{"formula": "hcp Rh", "sg": "P63/mmc", "case": "neutral H interstitial, 36-atom cell", "xc": "LDA", "density of states within about 0.4 eV of the Fermi level [states/eV per atom]": 1.667}
{"formula": "In3AsSbP", "sg": "Cmc21", "xc": "r²SCAN", "density of states within about 0.4 eV of the Fermi level [states/eV per atom]": 0.388}
{"formula": "cubic PtIn2", "sg": "Fm-3m, cubic", "case": "neutral missing Pt atom, 24-atom simulation cell", "xc": "WC", "density of states within about 0.4 eV of the Fermi level [states/eV per atom]": 0.438}
{"formula": "NbW3S3Se5", "sg": "Pm", "xc": "LDA+SOC", "density of states within about 0.4 eV of the Fermi level [states/eV per atom]": 0.251}
{"formula": "Ga2Al2N3P", "sg": "P3m1", "case": "S substituting for P, 1 in 4", "xc": "PBE", "density of states within about 0.4 eV of the Fermi level [states/eV per atom]": 0.102}
{"formula": "Zr2CS MAX phase", "case": "C-site N, 25% N doping", "xc": "PBEsol", "density of states within about 0.4 eV of the Fermi level [states/eV per atom]": 0.285}
{"formula": "monoclinic Pt3Ni5Si8", "sg": "Cm, monoclinic", "case": "neutral missing Ni atom (site 4 of 4), 32-atom simulation cell", "xc": "optB88-vdW", "density of states within about 0.4 eV of the Fermi level [states/eV per atom]": 0.300}
{"formula": "trigonal TaSiC2", "sg": "P3m1, trigonal", "case": "Ta-site vanadium, sublattice concentration 1/9", "xc": "r²SCAN", "density of states within about 0.4 eV of the Fermi level [states/eV per atom]": 0.393}
{"formula": "monoclinic Ta2W2Ge3Si5", "sg": "Pm, monoclinic", "case": "neutral missing Ta atom (next to 3 Ge and 7 Si), 24-atom simulation cell", "xc": "r²SCAN", "density of states within about 0.4 eV of the Fermi level [states/eV per atom]": 0.299}
{"formula": "Co", "sg": "Fm-3m", "case": "Cu substituting for Co, 1 in 27", "xc": "r²SCAN", "density of states within about 0.4 eV of the Fermi level [states/eV per atom]": 0.730, "spin polarisation near the Fermi level [%]": -63.34, "net spin moment of the cell [μB]": 47.86, "largest spin moment on one atom [μB]": 1.904}
{"formula": "GaAl6", "sg": "C2/m", "case": "neutral Ga vacancy, 35-atom cell", "xc": "PBEsol", "density of states within about 0.4 eV of the Fermi level [states/eV per atom]": 0.405}
{"formula": "TaWN2", "sg": "Pmm2", "case": "Ru substituting for Ta (site 2 of 2), 1 in 6", "xc": "PBE", "density of states within about 0.4 eV of the Fermi level [states/eV per atom]": 0.380}